First-principles data

Compound & Symmetry & Case & Method & Remark & Result \\
\hline
ZnO:Ti with compensating cation vacancies, layered hexagonal with the layers fixed flat, cation-site fractions 4.17% Ti and 4.17% vacant & - & fully relaxed, single Zn$_{44}$Ti$_2$O$_{48}$ SQS & r2SCAN+rVV10 & not checked against measurements & relative energy (wurtzite phase = 0) 68.2 meV per formula unit \\
amorphous mixed oxide of indium, gallium and zinc in the atomic proportions 5:1:6 & - & O atom (neighbours Zn at 1.92 Å (which has 4 O), Zn at 1.96 Å (4 O), Zn at 2.08 Å (3 O), In at 2.16 Å (6 O); 2.92 Å from the defect) at an O vacancy holding one H (charge -1; as H on metal; the missing O was bonded to 1 In, 1 Ga and 2 Zn; nearest metals Ga at 1.5 Å, Zn at 1.9 Å, In at 2.0 Å, Zn at 2.7 Å and Zn at 2.8 Å) & LAK ΔSCF on r2SCAN geometries & not checked against measurements; a learned potential made the glass; it may ionize in a larger cell; metals trap two of the electrons, and in HSE06 such forms are almost never as stable as charge +1; without the cell's charged background, about 0.2 eV higher per unit of positive charge & XPS chemical shift ΔE$_b$ of the O 1s level relative to its mean in the defect-free film 0.33 eV \\
IrAl & Pm$\bar{3}$m, no. 221 & Ta diffusing by the vacancy mechanism, substitutional on the Al site, paired with V_Al & RPBE on r2SCAN geometries & not checked against measurements; may not be converged with the cell's size & binding energy of the solute–vacancy pair (positive values mean binding) 0.27 eV \\
HfN & Fm-3m & free-standing 1.28 nm diameter [110] nanowire, 36 atoms per repeat, as Hf18N18 & RPBE on rescaled r2SCAN geometries & this method missed its lab check on elements' work functions & work function Φ 3.54 eV \\
F on IrSi(011) (b < a < c), Si-terminated and precovered with 15.3 Si adatoms/nm² & - & in-plane cell area 1.57 nm² & r2SCAN+rVV10//rev-vdW-DF2 & the same calculation in rev-vdW-DF2 missed its lab check on clean surfaces; the surface itself rearranges; the layer is metastable & adsorption energy E$_{ads}$ (negative = bound) -5.64 eV; change in adsorption energy relative to the clean surface (positive = weaker binding) -0.15 eV \\
a Si dangling bond (backed by three Si) near the interface of Al2O3 on Si(001) & - & 0.9 Å into the Si from interface 1, the upper (001) face of Si against Al2O3, total charge 0, reaction: Si-H → bare Si + H on a nearby anion & r2SCAN + transition-state theory with a kT/h prefactor & one path at one site in one model; the same calculation in HSE06 missed its lab check & common logarithm of the forward rate coefficient in s⁻¹, with zero-point correction, at 125 °C 5.3; common logarithm of the forward rate coefficient in s⁻¹, with zero-point correction, at 400 °C 8.7; log10 k$_r$ (s⁻¹, ZPE-corrected, T = 125 °C) 7.9; log10 k$_r$ (s⁻¹, ZPE-corrected, T = 400 °C) 10.2 \\
amorphous In-Ga oxide (In:Ga = 2:1) & - & In atom (bonded to 7 O; to 6 O without the defect; 2.86 Å from the defect) at interstitial H (charge -1; as a hydroxyl; nearest metals Ga at 2.4 Å, In at 2.5 Å, In at 2.7 Å, In at 2.7 Å and In at 2.8 Å) & LAK on r2SCAN geometries & such values missed their lab check, which had only other elements; a learned potential made the glass; metals trap two of the electrons, and in HSE06 such forms are almost never as stable as charge +1 & ¹¹⁵In quadrupolar coupling constant C_Q 258 MHz \\
hydrogen transfer from adsorbed CH$_3$OH to the Si-terminated HfSi(210) surface (b < c < a setting) to form adsorbed CH$_2$OH & - & - & rev-vdW-DF2 & - & d(C–H) at the transition state for the bond being cleaved 1.67 angstrom; imaginary frequency of the transition state (magnitude, rigid slab) 957 1/cm; q$_{Bader}$(ads) at the TS -0.51 e; ZPE(TS) − ZPE(reactant state) -0.19 eV \\
adsorbate-free Ta(110) & - & C atom (in C6H18N3Si; bonded to 3 H and N; 5.1 Å above the adsorbate-free surface's top heavy atom; one of 5 alike) of reacted SiH(NMe2)3 (split into C6H18N3Si (on Ta) and H (on Ta)), surface coverage 0.81 nm⁻² & PBEsol ΔSCF on r2SCAN+rVV10 geometries & not checked against measurements; other products may be lower; the hole is probably overscreened in this small cell; a charge-transfer final state, so the main line may lie higher & E$_B$(C 1s) + Φ(adsorbate-free surface) − E$_B$(C 1s, C bonded to 3 H and N in gas-phase SiH(NMe2)3) -0.02 eV \\
copper diffusion in the Ru lattice & - & - & r2SCAN+rVV10 & the same calculation in r2SCAN missed its lab check & total activation energy for diffusion 4.96 eV \\
amorphous In-Zn oxide (In:Zn = 1:3) & - & Zn atom (neighbours O at 1.93, 1.96 and 1.96 Å; H at 1.84 Å; nearest metal In at 3.09 Å; 1.84 Å from the defect) at an O vacancy holding one H (charge +1; as H on metal; the missing O was bonded to 1 In and 3 Zn; nearest metals In at 1.8 Å, Zn at 2.1 Å, Zn at 2.2 Å, Zn at 2.2 Å and In at 3.3 Å) & HSE06 on r2SCAN geometries & such values missed their lab check; a learned potential made the glass & C_Q (e²qQ/h) of ⁶⁷Zn 25.7 MHz; quadrupole asymmetry parameter η 0.36 \\
GaN(0001), with three Cl for every four top Ga atoms & - & etch step *GaCl2 + *N + HF(g) + HF(g) → *GaCl2-F + *N-H + HF(g), where F is shared with Ga and Ga (HF splitting its H-F bond over GaCl2 and N, with a second HF as the proton's relay), 1.05 nm² cell & HSE06-D3(BJ)//r2SCAN+rVV10 & not checked against measurements; other bonds change too; the polar slab has an unscreened field & reaction energy from the separated reactants to the separated products, at the best site found 0.57 eV \\
acid hydrolysis of the Ti–O bond in the TiO$_2$ cluster model Ti(OH)$_3$-OTi(OH)$_3$ by aqueous H$_3$O⁺ & - & with 3 extra water molecules treated explicitly, 1 mol L⁻¹ etchant, via hydrolysis & LC-ωPBE-D3(BJ)/SMD//B3LYP-D4 & this method missed its lab check; the change with temperature is unreliable; the metal has fewer neighbors than in many solids, so may react far more easily than its film; the metal may hold too few waters; ωB97M-V's barriers on metals are below measured ones; forms with a further bridge, which can be much lower, were left out & base-10 logarithm of the per-bond Eyring rate in s⁻¹ at 80 °C and an etchant concentration of 1 mol L⁻¹ 7.5; base-10 logarithm of the per-bond Eyring rate in s⁻¹ at 160 °C and an etchant concentration of 1 mol L⁻¹ 6.4 \\
one hydrogen atom incorporated on the tantalum sublattice of TaSi$_2$ at 3.3 Å below the silicon-terminated (10$\bar{1}$2) face & - & H displaced to one side of the vacant site, energy includes forming the vacancy & RPBE on rescaled rev-vdW-DF2 geometries & the same calculation in rev-vdW-DF2 missed its lab check on pure metals & energy to substitute H for Ta, with H from ½ H$_2$(g) and Ta returned to Ta(s) 3.42 eV; E$_{seg}$ (vs. equivalent site 4.2 Å deep, negative when this site is preferred) -0.59 eV \\
reaction 103/5 CuAl(s) + Cu(hfac)(vtms)(g) → 12/5 Cu9Al4(s) + 2/3 Al2O3(s) + 23/12 Al4C3(s) + 2 AlF3(s) + SiC(s) + 13/4 CH4(g) & - & hfac: hexafluoroacetylacetonate, vtms: vinyltrimethylsilane, SiC5H12 & optB88-vdW//rev-vdW-DF2 & this method missed its lab check, putting depositions too far uphill & electronic energy of reaction -27.76 eV; Gibbs reaction energy at 200 °C, all gases at 1 bar each -28.33 eV; Gibbs reaction energy at 300 °C, all gases at 1 bar each -28.38 eV; Gibbs reaction energy at 400 °C, all gases at 1 bar each -28.45 eV \\
amorphous Ga-Zn oxide (Ga:Zn = 1:1) & - & O atom (neighbours Ga at 1.81 Å (which has 4 O), Zn at 1.93 Å (4 O), Zn at 1.98 Å (5 O); 3.11 Å from the defect) at an O vacancy holding one H (charge -1; as H on metal; the missing O was bonded to 2 Ga and 1 Zn; nearest metals Zn at 1.7 Å, Ga at 1.9 Å, Zn at 2.5 Å, Zn at 3.0 Å and Ga at 3.1 Å) & r2SCAN & not checked against measurements; a learned potential made the glass; metals trap two of the electrons; includes a lasting rearrangement of the glass; without the cell's charged background, about 0.2 eV higher per unit of positive charge; with the core hole its sign may differ & O 1s binding energy shift without final-state effects, relative to the O average in the defect-free film -0.65 eV; O 1s binding energy shift in the initial-state approximation, relative to the same atom without the defect -1.13 eV \\
ligand-exchange pathway from SiF(CH$_3$)$_3$ + Al(CH$_3$)$_3$ to Si(CH$_3$)$_4$ + Al(CH$_3$)$_2$F in the gas phase & - & - & transition-state theory with Eckart tunneling on PBE0-D3(BJ)//ωB97X-D3(BJ) & not checked against measurements & log10 k at 100 °C (high-pressure limit, k in cm³ molecule⁻¹ s⁻¹) -24.8; log10 k at 200 °C (high-pressure limit, k in cm³ molecule⁻¹ s⁻¹) -22.7; log10 k at 300 °C (high-pressure limit, k in cm³ molecule⁻¹ s⁻¹) -21.4; log10 k at 400 °C (high-pressure limit, k in cm³ molecule⁻¹ s⁻¹) -20.3 \\
Si$_{0.5}$Ge$_{0.5}$(100) with OH on each dimer's Si and H on its Ge, on alternate sides of the row, with adsorbed SiHCl$_3$ & - & not dissociated, surface concentration 0.82E14 cm-2 & ωB97M-V//r2SCAN+rVV10 & not checked against measurements; one random arrangement of the alloy; at best metastable, as a reacted form is lower in r2SCAN+rVV10 & adsorption energy (negative if bound) -0.52 eV \\
amorphous In-Ga-Zn oxide (In:Ga:Zn = 3:1:1) & - & Zn atom (bonded to 4 O; to 3 O without the defect; 3.40 Å from the defect) at an O vacancy holding one H (charge +1; as H on metal; the missing O was bonded to 2 In and 2 Zn; nearest metals Zn at 1.5 Å, In at 2.2 Å, In at 2.3 Å, Zn at 2.3 Å and Zn at 3.4 Å) & HSE06 on r2SCAN geometries & such values missed their lab check; a learned potential made the glass & C_Q (e²qQ/h) of ⁶⁷Zn 32.2 MHz \\
interstitial H in amorphous In-Mg oxide (In:Mg = 5:1) & - & 145-atom sample no. 1 & HSE06 (relaxed in HSE06) + transition-state theory with r2SCAN prefactors & a learned potential made the glass; the activation energy is too high, to judge by measurements on In-Ga-Zn oxides & E$_a$ of defect diffusion in charge state +1, 100–400 °C 1.24 eV; Arrhenius pre-exponential of the diffusivity as log10(D$_0$ in cm²/s), q = +1, T = 100–400 °C -2.4 \\
a free-standing (111) film of 6 cation layers cut from polar orthorhombic (Pca21) Hf0.5Zr0.5O2 & - & polar axis c, Hf and Zr in alternate planes, with 1 × (OH⁻ added on the positive face and H⁺ added on the negative face), doped with 2 N for O and 1 O vacancy per 45 Å² cell, dopants in the outermost cation layer at the polarization's negative face & r2SCAN+rVV10 & not checked against measurements; includes a lasting rearrangement of the host & average bond-vector distortion on doping, cation layer 1 counted from the P⁺ face 0.00 angstrom; average bond-vector distortion on doping, cation layer 2 counted from the P⁺ face 0.00 angstrom; average bond-vector distortion on doping, cation layer 3 counted from the P⁺ face 0.00 angstrom; average bond-vector distortion on doping, cation layer 4 counted from the P⁺ face 0.02 angstrom; average bond-vector distortion on doping, cation layer 5 counted from the P⁺ face 0.11 angstrom; average bond-vector distortion on doping, cation layer 6 counted from the P⁺ face 0.58 angstrom \\
uncovered amorphous HfO$_2$ surface & - & etch step *HfBr3 + HBr(g) → *HfBr3-Br + H (on 1 O), where Br is shared with Hf and Hf (HBr splitting its H-Br bond; once the site has reacted with 3 HBr), surface area of 1.19 nm² per cell & rev-vdW-DF2//r2SCAN+rVV10 & not checked against measurements; a higher saddle may lie on the way; a lower path may exist; a surface atom is also pulled from its site; one patch of a glass that a learned potential made; other bonds change too; the product isn't quite the equation's; the saddle covers only a later part of the step; the saddle covers only part of the step; the saddle may be that of another motion & reverse activation barrier, E$_a$,rev 0.71 eV \\
monoclinic ZrO2 & P21/c & Ge on Zr's site next to Si on Zr's site, charge -2, C1 symmetry, local vibrational mode: the highest of 3 & RPBE at r2SCAN's lattice & its lab check passed, but had no case like this; the structure may be metastable in r2SCAN & vibrational frequency in the harmonic approximation 895 1/cm \\
wurtzite InN & - & Zr$_\text{In}$, net charge +1 per defect, number density 1 x 10^20/cm^3, scattering by free charge carriers excluded & r2SCAN + T-matrix and Boltzmann transport & this method missed its lab check on dopants that give free carriers; the defect's scattering is probably a little low & mode-averaged phonon-defect scattering rate at 0.5 THz with only the interatomic force constants (IFCs) perturbed 0.0052 ns⁻¹; mode-averaged phonon-defect scattering rate at 1 THz with only the interatomic force constants (IFCs) perturbed 0.078 ns⁻¹; mode-averaged phonon-defect scattering rate at 1.5 THz with only the interatomic force constants (IFCs) perturbed 0.38 ns⁻¹; mode-averaged phonon-defect scattering rate at 2 THz with only the interatomic force constants (IFCs) perturbed 1.1 ns⁻¹; mode-averaged phonon-defect scattering rate at 3 THz with only the interatomic force constants (IFCs) perturbed 7.2 ns⁻¹; mode-averaged phonon-defect scattering rate at 4 THz with only the interatomic force constants (IFCs) perturbed 20 ns⁻¹ \\